Calculations on wurtzite GaN with Ca on 12.5% of the cation sites and Ti on 12.5% of the cation sites (stress-free, one quasi-random Ga36Ca6Ti6N48 cell) with DFT-LDA (remark: not checked against measurements) yield an electromechanical coupling kt² of 4.4 %.
With DFT-LDA, we obtain for zinc- and titanium-codoped wurtzite Al$_{0.67}$Sc$_{0.33}$N, with 8.33% and 8.33% of cation sites occupied, respectively (no applied stress, one SQS realization with cell contents Al$_{24}$Sc$_{16}$Ti$_{4}$Zn$_{4}$N$_{48}$) (remark: the same calculation in r2SCAN+rVV10 missed its lab check; functionals disagree widely) an electromechanical coupling kt² of 44.6 %.
Calculations on magnesium- and zirconium-codoped wurtzite GaN, with 16.7% and 16.7% of cation sites occupied, respectively ((0001)-oriented film at -2% biaxial strain, single Ga$_{32}$Mg$_{8}$Zr$_{8}$N$_{48}$ special quasirandom structure) with r2SCAN meta-GGA (remark: not checked against measurements) yield an electromechanical coupling kt² of 4.0 %.
With DFT-LDA, we obtain for wurtzite GaN with B on 4.17% of the cation sites ((0001) film at -3% biaxial strain, one quasi-random Ga46B2N48 cell) (remark: not checked against measurements) an electromechanical coupling kt² of 0.5 %.
Calculations on In-doped wurtzite AlN (8.33% of cations replaced), dopants in full columns along [0001] (fully relaxed Al$_{44}$In$_{4}$N$_{48}$ supercell) with r2SCAN meta-GGA (remark: the same calculation in r2SCAN+rVV10 missed its lab check) yield an electromechanical coupling kt² of 5.8 %.
With r2SCAN meta-GGA, we obtain for wurtzite AlN alloyed with Ca at 4.17% of the metal sites and O at 4.17% of the non-metal sites (no applied stress, one SQS realization with cell contents Al$_{46}$Ca$_{2}$N$_{46}$O$_{2}$) (remark: the same calculation in r2SCAN+rVV10 missed its lab check) an electromechanical coupling kt² of 7.6 %.
Calculations on La-doped wurtzite AlN with La on 16.7% of cation sites (no applied stress, one SQS realization with cell contents Al$_{40}$La$_{8}$N$_{48}$) with r2SCAN meta-GGA (remark: the same calculation in r2SCAN+rVV10 missed its lab check) yield an electromechanical coupling kt² of 3.3 %.
With r2SCAN meta-GGA, we obtain for magnesium- and zirconium-codoped wurtzite AlN, with 25% and 25% of cation sites occupied, respectively (no applied stress, one SQS realization with cell contents Al$_{24}$Mg$_{12}$Zr$_{12}$N$_{48}$) (remark: the same calculation in r2SCAN+rVV10 missed its lab check) an electromechanical coupling kt² of 29.3 %.
With r²SCAN+rVV10, we obtain for wurtzite-type AlN containing Ge at 6.25% of cation sites and charge-balancing cation vacancies at 2.08% of cation sites (no applied stress, one SQS realization with cell contents Al$_{44}$Ge$_{3}$N$_{48}$) (remark: this method missed its lab check) an electromechanical coupling kt² of 7.0 %.
With DFT (PBEsol), we obtain for magnesium- and hafnium-codoped wurtzite Al$_{0.75}$Sc$_{0.25}$N, with 2.08% and 2.08% of cation sites occupied, respectively (no applied stress, one SQS realization with cell contents Al$_{34}$Sc$_{12}$HfMgN$_{48}$) (remark: the same calculation in r2SCAN+rVV10 missed its lab check) an electromechanical coupling kt² of 18.6 %.
With DFT-LDA, we obtain for wurtzite GaN with La on 33.3% of the cation sites ((0001) film at -1% biaxial strain, one quasi-random Ga32La16N48 cell) (remark: not checked against measurements) an electromechanical coupling kt² of 1.1 %.
Calculations on beryllium- and tin-codoped wurtzite AlN, with 12.5% and 12.5% of cation sites occupied, respectively (no applied stress, one SQS realization with cell contents Al$_{36}$Be$_{6}$Sn$_{6}$N$_{48}$) with HSE06 hybrid DFT (remark: the same calculation in r2SCAN+rVV10 missed its lab check) yield an electromechanical coupling kt² of 7.0 %.